{"formula": "Pb3SnI8", "sg": "#156", "xc": "optB88-vdW", "mean atomic volume [Å³/atom]": 42.6}
{"formula": "ZrCo2", "sg": "#227", "observed": "C11 = 233 GPa", "xc": "EAM (force field)", "Hill-averaged shear modulus GH [GPa]": 64.02, "E_VRH [GPa]": 169.8, "elastic tensor component C11 [GPa]": 228.1, "elastic tensor component C12 [GPa]": 129.6, "elastic tensor component C44 [GPa]": 76.33, "ν (Hill average)": 0.326}
{"formula": "In2AlN3", "sg": "#44", "case": "under uniaxial strain of -3.6% in the [001] direction", "xc": "DFT-PBE", "energy difference ΔE with respect to the unstrained lattice [meV atom⁻¹]": 5.122, "uniaxial tensile stress (negative in compression) [GPa]": -2.967}
{"formula": "Sn2ZnSe3", "sg": "#164", "xc": "DFT-PBE", "remark": "doubtful", "DOS within ~0.2 eV of EF [states/eV per atom]": 0.057}